Computed values

* low-density amorphous InGaZnO$_4$ (5.53 g/cm³), Ga atom (with a share of the trapped electrons; neighbours O at 1.87, 1.91 and 1.96 Å; nearest metal Zn at 2.61 Å; 1.46 Å from the defect) at an O vacancy (charge 0; the missing O was bonded to 1 In, 1 Ga and 1 Zn; nearest metals Ga at 1.5 Å, Zn at 1.7 Å, In at 2.1 Å, Ga at 2.8 Å and Ga at 3.3 Å): r2SCAN (remark: not checked against measurements; a learned potential made the glass; with the core hole its sign may differ) initial-state Ga 1s binding-energy shift (relative to its element's mean in the defect-free film) 0.48 eV, initial-state Ga 1s binding-energy shift (relative to the same atom without the defect) 0.15 eV